DFT results

With DFT-r2SCAN, we obtain for AgSr2F7 (space group P-1) a cell volume per atom of 14 Å³ per atom.

With r2SCAN+rVV10, we obtain for Hf3P4 (space group P-3m1) a magnetic moment per atom of 0.0 μB per atom.

With DFT-r2SCAN, we obtain for Fe6Ca5O14 (space group Cmc2_1) a maximum local magnetic moment of 3.57 μB, a saturation magnetisation μ_0M_s of 0.00 T and a lowest energy among non-FM spin configurations, referenced to FM of -238 meV per magnetic atom.

Calculations on SnZr2O5 (space group P2_1/c) with r2SCAN+rVV10 yield a formation enthalpy of -3.2 eV per atom.